r2SCAN+rVV10 predicts that adsorbed HCl on a-Si2N2O with coverages of 1.7 nm⁻² NH2, 3.4 nm⁻² OH and 3.4 nm⁻² NH (molecularly adsorbed at 0.85 per nm²) (remark: one small patch, and a learned potential made the glass; the surface is metastable, as it has a lower form; at best metastable, as a reacted form is lower in r2SCAN+rVV10) has a surface distortion energy of 0.18 eV, an adsorbate preparation energy of 0.14 eV, an interaction energy of the deformed adsorbate and surface of -0.91 eV, a nonlocal vdW term of the adsorption energy of -0.12 eV, a change in vibrational zero-point energy (ZPE) due to adsorption of 0.05 eV and a highest harmonic wavenumber of the adsorbate of 1728 1/cm. r2SCAN+rVV10 gives single Re atom on free-standing ML 1H-WSe2 with one empty Se column (at the highest point of the minimum-energy path through the sheet) an energy cost of deforming the sheet of 4.48 eV. r²SCAN gives Ga- and F-doped o-ZrO2 (Pca2₁), Ga on 3.12% of cation sites and F on 1.56% of anion sites (at zero stress, single quasirandom Zr31GaO63F supercell without domain walls, tensor axes: 1 long axis, 3 along P (P = 0 in fluorite)) (remark: not checked against measurements) a piezoelectric stress coefficient e33 of -1.53 C/m2, a piezoelectric stress coefficient e31 of -2.14 C/m2, a piezoelectric stress coefficient e32 of -1.92 C/m2, a piezoelectric stress coefficient e15 of -0.38 C/m2 and a piezoelectric stress coefficient e24 of 0.76 C/m2. r²SCAN gives N on the O site (N_{O}) in wurtzite ZnO (total magnetic moment 2 μB for q = +3 and 1 μB for q = +2) (remark: one charge is never the lowest (negative U); one charge would lose its carrier to a band; such barriers missed their lab check, and real ones can be far lower) a classical hole trapping barrier from configuration-coordinate potential energy curves, defect charge +2 before capture of 0.32 eV. PBEsol gives TiO2 (anatase, 8 f.u.) with Ti partially replaced by 2 In and 1 Mo (lowest-energy config. found, stress σ = 0, s.g. P1, ideal anatase axes a ≤ b) (remark: not checked against measurements) a length of lattice vector a of 3.796 Å, a unit cell parameter b of 3.803 Å, a lattice constant c of 10.235 Å, a V/Z of 36.92 Å3 and a max(abs(α − 90°), abs(β − 90°), abs(γ − 90°)) of 1.4 deg. r²SCAN predicts that an In atom (bonded to 5 O; 3.29 Å from the defect) at interstitial H (charge -1; as a hydroxyl; nearest metals Zn at 2.4 Å, Zn at 2.5 Å, Ga at 2.5 Å, Zn at 2.9 Å and Zn at 3.1 Å) in amorphous phase of InGaZnO4 (270 K/ps quench) (remark: not checked against measurements; a learned potential made the glass; metals trap two of the electrons, and in HSE06 such forms are almost never as stable as charge +1; without the cell's charged background, about 0.2 eV higher per unit of positive charge; with the core hole its sign may differ) has an In 1s binding energy shift in the initial-state approximation, relative to the In mean in the pristine film of -0.19 eV and an initial-state In 1s core-level binding energy shift relative to the same atom in the defect-free structure of 0.05 eV. r2SCAN on r2SCAN+rVV10 geometries predicts that an N atom (in C6H18N3Ti; bonded to 2 C and Ti) of the adsorbed product of the step Ti(NMe2)4 → Ti(NMe2)3* + NMe2* on pristine Mo(110) (θ = 0.89 nm⁻²) (remark: the product may have lower forms) has a ground-state Bader charge of N of -1.26 e. r²SCAN gives an O vacancy with added 2 F near the interface of orthorhombic Hf0.5Zr0.5O2(100) on amorphous SiO2 (0.7 Å from interface 1, on the orthorhombic Hf0.5Zr0.5O2 side) (remark: one site in one model; not checked against measurements) a passivation reaction energy (negative if exothermic) exchanging atoms with F2 molecules (Fermi level at mid-gap of orthorhombic Hf0.5Zr0.5O2) of -7.07 eV and a passivation reaction energy (negative if exothermic) from 2 HF, releasing H2 (Fermi level at mid-gap of orthorhombic Hf0.5Zr0.5O2) of -1.44 eV. LAK on r2SCAN geometries predicts that a Zn atom (neighbours O at 1.91, 1.98, 2.02 and 2.09 Å; H at 1.83 Å; nearest metal Zn at 2.87 Å; 1.83 Å from the defect) at interstitial H (charge 0; as H on metal; nearest metals Zn at 1.8 Å, Zn at 1.9 Å, Zn at 2.6 Å, Ga at 2.6 Å and Zn at 3.0 Å) in amorphous indium gallium zinc oxide with an atomic ratio of In:Ga:Zn = 2:1:3 (remark: a learned potential made the glass; the structure isn't a minimum in HSE06; the isotropic part lacks core polarization; this form is never the stable one in HSE06) has an a_iso(⁶⁷Zn) of -24.3 MHz, a smallest-magnitude principal value of the ⁶⁷Zn hyperfine tensor of -9.5 MHz, an intermediate-magnitude ⁶⁷Zn A-tensor principal component of -28.0 MHz and a ⁶⁷Zn hyperfine tensor eigenvalue of greatest magnitude of -35.2 MHz. HISS gives an As dangling bond (backed by one As, one Ga and one In) with added Cl near the interface of Al2O3 on As-terminated In0.5Ga0.5As(001) (in the In0.5Ga0.5As, 0.9 Å away from interface 1 with Al2O3, top (001) face, arsenic termination) (remark: one site in one model; the carrier is trapped on other atoms nearby; the site was built around H, so may be tight; a lower structure may be missing; a nearby site is lower; a lower state of another sort isn't counted; not checked against measurements) a dissociation energy for release of a free Cl atom, defect charge q = 0 in both initial and final states of 2.70 eV. CCSD(T)//ωB97X-D3(BJ) predicts that the gas-phase ion-pair dissociation e⁻ + YCl2Br → YClBr⁺ + Cl⁻ + e⁻ (remark: not checked against measurements) has a reaction threshold energy from thermochemistry at 0 K of 8.40 eV. r2SCAN-D4//PBE0-D3(BJ) gives the gas-phase reaction TaCl2 → TaCl + Cl (remark: a ground state's spin is unsure; spin-orbit coupling is treated only roughly) a BDE at 298 K of 535.5 kJ/mol. detailed balance with unit sticking on RPBE//rev-vdW-DF2 predicts that SiHCl3 adsorbed on the Si-terminated HfSi(210) surface (b < c < a) (remark: the same calculation in rev-vdW-DF2 missed its lab check on binding energies; some starts fell apart, so it may be short-lived) has a common logarithm of the desorption rate coefficient k_des in s⁻¹ at 200 °C of 11.5, a common logarithm of the desorption rate coefficient k_des in s⁻¹ at 300 °C of 12.4 and a common logarithm of the desorption rate coefficient k_des in s⁻¹ at 400 °C of 12.9. harmonic transition-state theory on rev-vdW-DF2 predicts that the reaction Ru(C2H5)Cp(CO)2* + O* → Ru(C2H5)Cp(CO)* + CO2* on Ru(0001) precovered with 7.5 O per nm² (in-plane cell area 1.59 nm²) (remark: this method missed its lab check on clean surfaces' barriers; an adsorbed state may be short-lived; the barrier may be too low, as DFT didn't follow the whole path; may be too fast, as any rise to the separated fragments isn't counted) has a log₁₀(k_1/s⁻¹), forward step, per site with θ = 1 for each adsorbed reactant, T = 200 °C of -3.3, a log₁₀(k_1/s⁻¹), forward step, per site with θ = 1 for each adsorbed reactant, T = 300 °C of -0.4 and a log₁₀(k_1/s⁻¹), forward step, per site with θ = 1 for each adsorbed reactant, T = 400 °C of 1.7. HSE06 on r2SCAN geometries predicts that an O atom (bonded to 1 In and 3 Zn at 1.96 to 2.17 Å) in amorphous In-Zn oxide (In:Zn = 1:1) (defect-free, quenched sample 2) (remark: such values missed their lab check; a learned potential made the glass; the sign means little, as η is near 1) has a ¹⁷O C_Q of 2.17 MHz. CCSD(T)//ωB97X-D3(BJ) predicts that the gas-phase dissociation SbEtCl2 → SbCl2 + C2H5 (remark: not checked against measurements) has a dissociation energy at 0 K of 2.42 eV.